According to rev-vdW-DF2, YSbS (space group P4/nmm) has an electronic DOS in a window of about ±0.4 eV centered on the Fermi energy of 0.103 states/eV per atom.
According to HSEsol, trigonal V6PdSn (space group No. 143) has an electronic DOS in a window of about ±0.4 eV centered on the Fermi energy of 0.793 states/eV per atom.
According to AM05, orthorhombic NaTi2O4 (space group No. 62) has an electronic DOS in a window of about ±0.4 eV centered on the Fermi energy of 0.533 states/eV per atom, a spin polarization near the Fermi level of 40.18 % and a largest atomic spin magnetic moment of 0.445 μB.
At the SCAN+rVV10 level, USbBi (space group P4/nmm) shows an electronic DOS in a window of about ±0.4 eV centered on the Fermi energy of 2.195 states/eV per atom and a largest atomic spin magnetic moment of 2.361 μB.
According to N12, orthorhombic BaCoBi2 (space group No. 63) (no spin) has an electronic DOS in a window of about ±0.4 eV centered on the Fermi energy of 0.822 states/eV per atom.
At the BEEF-vdW level, NbSn4S8Se2 (space group P3m1) (+3% shear strain between [11-20] and [0001]) shows an electronic DOS in a window of about ±0.4 eV centered on the Fermi energy of 0.168 states/eV per atom.
According to r2SCAN+D3(BJ), monoclinic V3ZrS3Se5 (space group No. 8) has an electronic DOS in a window of about ±0.4 eV centered on the Fermi energy of 0.458 states/eV per atom, a spin polarization near the Fermi level of 77.04 % and a largest atomic spin magnetic moment of 1.383 μB.
At the r2SCAN level, tetragonal CrPt2Zn (space group No. 123) shows an electronic DOS in a window of about ±0.4 eV centered on the Fermi energy of 0.634 states/eV per atom, an arithmetic mean of the Voigt and Reuss shear moduli of 82.58 GPa, a Hill-averaged Young's modulus of 216.1 GPa, a largest atomic spin magnetic moment of 3.142 μB, a ν_VRH of 0.308 and a longitudinal acoustic velocity (polycrystalline average) of 4.498 km s⁻¹.